Computed values

At the r²SCAN level, Mo₂NiCo (space group P4/mmm, no. 123) (at the lattice parameters of Mo₂RhCo) shows a compression modulus of 178 GPa.

At the PBEsol level, Ta₂RuSi₂ (space group P4/mbm, no. 127) shows a compression modulus of 233 GPa.

According to r²SCAN, Ti₂Si (space group I4/mcm, no. 140) (at the lattice parameters of Ti₂Ge) has a compression modulus of 122 GPa.

According to PET-OMat-S (machine-learned potential), RuPt₂Ni₂Ga₅ (space group P4mm, no. 99) has a compression modulus of 160 GPa.

At the MACE-MPA-0 (machine-learned potential) level, ScAg₅As (space group P4/mmm, no. 123) (at the lattice parameters of ScPd₅As) shows a compression modulus of 194 GPa.

At the PET-MAD-S 1.6 (machine-learned potential) level, Sc₂AuTl (space group P4/mmm, no. 123) shows a compression modulus of 83 GPa.

According to SOGGA11, Ca2PdH4 (space group I4/mmm) has a compression modulus of 41 GPa.

According to PET-OMat-S (machine-learned potential), Ti₃Ru₄Ni₂Al₃ (space group P3m1, no. 156) has a compression modulus of 193 GPa.

At the PET-OMAD-S (machine-learned potential) level, cubic Laves phase HfW₂ shows a compression modulus of 215 GPa.

According to PET-OMat-S (machine-learned potential), SnGe₅S₆ (space group P2/m, no. 10) has a compression modulus of 61 GPa.

According to MACE-MPA-0 (machine-learned potential), Sr₂ZnBN₃ (space group P4/mmm, no. 123) has a compression modulus of 86 GPa.

According to PBEsol, Cd₃BeS₂Te₂ (space group Pmm2, no. 25) has a compression modulus of 55 GPa.

According to vdW-DF2, ZrTlAl₂ (space group P4/mmm, no. 123) has a compression modulus of 64 GPa.

According to SevenNet-l3i5 (machine-learned potential), Ba₄HgPb₂ (space group R3̄m, no. 166) has a compression modulus of 22 GPa.

According to MACE-MPA-0+D3(BJ) (machine-learned potential), HgAlGaSe2Te2 (space group C2) has a compression modulus of 37 GPa.

According to PET-OMAD-S+D3(BJ) (machine-learned potential), ScSeCl (space group Pmmn, no. 59) has a compression modulus of 38 GPa.

According to PBEsol, Ti₈NiCd₃ (space group P4/mmm, no. 123) has a compression modulus of 110 GPa.

At the SevenNet-0 (machine-learned potential) level, Ba₄YAsO₈ (space group Cmmm, no. 65) shows a compression modulus of 87 GPa.

According to SevenNet-0 (machine-learned potential), Ca2CeIr (space group Cmcm) has a compression modulus of 29 GPa.

According to Stillinger-Weber (force field), Cd₅Zn₂Se₃Te₄ (space group R3m, no. 160) has a compression modulus of 50 GPa.

According to HSE06, HfPtIn5 (space group P4/mmm) has a compression modulus of 89 GPa.

According to Stillinger-Weber (force field), Cd3Zn2SSe4 (space group R3m) has a compression modulus of 60 GPa.

At the SevenNet-l3i5 (machine-learned potential) level, MnPdO4 (space group P21/c) shows a compression modulus of 103 GPa.

At the MACE-MPA-0 (machine-learned potential) level, ZrFeSi (space group P4/nmm, no. 129) (at the lattice parameters of LuFeSi) shows a compression modulus of 75 GPa.